Calculated properties

We ran r2SCAN-D4//ωB97X-D3(BJ) on the gas-phase dissociative ionization e⁻ + MgCp(OSiMe3) → MgCp + OSiMe3⁺ (rearranged) + 2 e⁻ (remark: not checked against measurements) and found that its minimum energy thermochemically required for the reaction at 0 K is 10.90 eV.
When the gas-phase ion-pair formation e⁻ + Pt(CO)3(NMe3) → Pt(CO)3⁻ + NMe3⁺ + e⁻ is calculated with ωB97M-V//ωB97X-D3(BJ) (remark: not checked against measurements), the minimum energy thermochemically required for the reaction at 0 K is 6.99 eV.
When the gas-phase dissociative electron attachment e⁻ + ZrCl3(hfac) → ZrCl3⁻ + hfac (hfac: hexafluoroacetylacetonato) is calculated with ωB97M-V//ωB97X-D3(BJ) (remark: not checked against measurements; a ground state's spin is unsure), the minimum energy thermochemically required for the reaction at 0 K is 3.64 eV.
When the gas-phase dissociative electron attachment e⁻ + BMe3(SMe2) → BMe2(SMe2) + CH3⁻ is calculated with PBE0-D3(BJ)//ωB97X-D3(BJ) (remark: not checked against measurements), the minimum energy thermochemically required for the reaction at 0 K is 3.67 eV.